| Formula | Symmetry | Method | V/N [Å^3/atom] |
|---|---|---|---|
| Ba2CaO9Sn3 | P-3m1, #164 | DFT-r2SCAN | 13.7 |
| ordered Sn0.5Si0.25Ge0.25O2 | Pmmm, #47 | DFT-r2SCAN | 10.4 |